We ran r2SCAN on an O atom (bonded to 1 In, 1 Ga and 1 Zn at 1.88 to 2.06 Å) in amorphous InGaZnO4 of low density (5.24 g/cm³) (defect-free, quenched sample 3) (remark: such values missed their lab check; a learned potential made the glass) and found that its oxygen-17 quadrupolar coupling C_Q is -4.52 MHz and its EFG asymmetry parameter η is 0.86.